When an O atom (bonded to 1 In, 1 Ga and 1 Zn; to 1 In, 1 Ga and 2 Zn without the defect; 2.40 Å from the defect) at an O vacancy holding two H (charge 0; as two H on metals; the missing O was bonded to 1 In, 1 Ga and 1 Zn; nearest metals Ga at 1.9 Å, Zn at 2.3 Å, In at 2.5 Å, Ga at 2.8 Å and Ga at 3.1 Å) in non-crystalline InGaZnO4 is calculated with HSE06 on r2SCAN geometries (remark: such values missed their lab check; a learned potential made the glass; includes a lasting rearrangement of the glass), the ¹⁷O NMR quadrupolar coupling parameter C_Q is 5.47 MHz.